We ran DFT-PBEsol on a neutral Mo-on-Ru antisite in V2MoRu in Fm-3m (32-atom cell) and found that its density of states within about 0.4 eV of the Fermi energy is 0.583 states/eV per atom.
We ran DFT-PBEsol on B substituting for C (site 2 of 2) in zeta-Nb4C3 (1 in 12) and found that its density of states within about 0.4 eV of the Fermi energy is 0.392 states/eV per atom.